La2PdNi3As4 in P-4m2, As_Ni^{0} defect (4-fold site), 30-atom cell by r2SCAN => mean outward displacement of first-shell atoms from the defect site 0.324 angstrom, maximum host-atom displacement Δr_max 0.343 angstrom
lanthanum orthoantimonate in C2/c, (0 0 1) surface, 10.2 Å film by HSE06 => surface energy per unit area 1.07 J m⁻²
Zn6S5Se in C222, Ag_Zn defect (next to 4 S), 1 in 12 by r²SCAN+D3(BJ) (remark: doubtful) => cell spin magnetic moment 0.403 Bohr magnetons, maximum atom-resolved spin moment 0.077 Bohr magnetons
Ag2Zn7 in P-31m by r2SCAN => density of states within about 0.4 eV of the Fermi energy 0.268 states/eV per atom
InGa7Te2Se6 in P1, Sb substituting for Te (next to 1 Ga and 2 In), 1 in 4 by rVV10 => a-axis lattice constant 3.902 angstrom, lattice constant b 6.897 angstrom, c lattice constant 17.00 angstrom, average distance from the dopant site to its 3 nearest neighbors 2.792 angstrom, relative change in volume per atom -0.671 %
VNbO4 in P-6m2, Vac_Nb^{0} defect, 24-atom cell, from the pure elements by HSE06+D3(BJ) (remark: doubtful: it includes the strain energy of another functional's geometry) => ΔE_f 7.17 eV
ordered Ba0.5Ca0.5N2 in C2, Ca_i^{0} defect, 24-atom cell by HSE06 => density of states within about 0.4 eV of the Fermi energy 0.306 states/eV per atom
Mn2AuC in R-3m, (11-20) surface, 7.2 Å film by HSE03 => magnetization M 1.66 Bohr magnetons per atom
BiGaO3 in R-3, (11-20) surface, 5.2 Å film by r²SCAN+D3(BJ)-ATM => calculated minimum direct energy gap 3.643 eV
CuSnBiTe3 in P21/m, (010) surface, 8.5 Å film by BEEF-vdW => calculated minimum direct energy gap 0.888 eV
Ti3ZnAl in Cmcm, (001) surface, 7.8 Å film by PBEsol => surface energy per unit area 1.94 J m⁻²
SmPdZn in P-62m by HSE06 => magnetization M 1.96 Bohr magnetons per atom
CrPO5 in P4/n, two-dimensional crystal, 2 layers by LDA => magnetization M 0.14 Bohr magnetons per atom
lapieite (CuNiSbS3) by r2SCAN => formation energy -0.41 eV/atom
Rb2NaP in P63/mmc, neutral P vacancy, 32-atom cell, from the pure elements by PBEsol => ΔE_f 2.34 eV
SnGe9Si2 in Cm, Bi_Ge defect (site 4 of 9), 1 in 27 by HSE06 => calculated widest band gap in the vicinity of the Fermi level 0.335 eV, calculated highest occupied to lowest unoccupied eigenvalue gap 0.000 eV
Pt4PdCu4 in I4/mmm, neutral H interstitial, 27-atom cell by PBEsol => density of states within about 0.4 eV of the Fermi energy 0.751 states/eV per atom
SrRuAlO6 in P312, (11-20) surface, 10.0 Å film by HSE06 => magnetization M 0.11 Bohr magnetons per atom
LiCuAlGaSe4 in I-4 by PBEsol => formation energy -0.73 eV/atom
ScZrBi in P4/nmm, (0 0 1) surface, 7.9 Å film by r²SCAN+SOC => density of states within about 0.2 eV of the Fermi energy 0.754 states/eV per atom
Rb3KNa2Li2Te4 in Fmm2 by PET-OMat-S (machine-learned potential) => formation energy -1.03 eV/atom
Si5C7 in Pm, neutral Si vacancy (site 4 of 5), 24-atom cell, Si-rich by r2SCAN => ΔE_f 3.01 eV
BaLa2RuO6 in R-3, neutral Ba-on-La antisite, 40-atom cell by r2SCAN => mean outward displacement of first-shell atoms from the defect site 0.129 angstrom, maximum host-atom displacement Δr_max 0.228 angstrom
Ca2ScRh7P3 in I-4m2 by HSE06 => density of states within about 0.4 eV of the Fermi energy 0.430 states/eV per atom
In2AlN3 in P6_3mc, V_N^{0} defect (next to 3 Al and 1 In), 48-atom cell, from the pure elements by r2SCAN => ΔE_f 3.83 eV
Fr2Zn2Te3 in C2/m by PET-MAD-S 1.6 (machine-learned potential) (remark: without LO-TO splitting) => top zone-centre optical mode 175 cm⁻¹
LaIrAl3, (100)-oriented film, about 9 Å thick, with In for the outermost Al by rVV10 (remark: doubtful) => density of states within about 0.2 eV of the Fermi energy 0.725 states/eV per atom
Mo12Co3Ir in Fm-3 by PET-OMat-S (machine-learned potential) => cell volume per atom 14.7 Å³/atom
Ga4Al2AsSb5 in P1, V_Sb^{0} defect (site 5 of 5), 36-atom cell, from the pure elements by PET-MAD-S 1.6 (machine-learned potential) => ΔE_f 3.28 eV
1T-niobium disulfide in P-3m1, Sb_Nb defect, 1 in 9 by PET-OMat-S (machine-learned potential) (remark: doubtful: it includes the strain energy of another functional's geometry) => substitution energy E_sub 2.71 eV
Mg3Cd2Zn3S8 in Pm by DD-PBE0 => calculated widest band gap in the vicinity of the Fermi level 3.371 eV, calculated highest occupied to lowest unoccupied eigenvalue gap 3.371 eV
ZrGe2O6 in C2/c, Y_Zr defect, 1 in 4 by DD-RSH-CAM => calculated widest band gap in the vicinity of the Fermi level 5.124 eV, calculated highest occupied to lowest unoccupied eigenvalue gap 1.175 eV, cell spin magnetic moment 1 Bohr magnetons, maximum atom-resolved spin moment 0.440 Bohr magnetons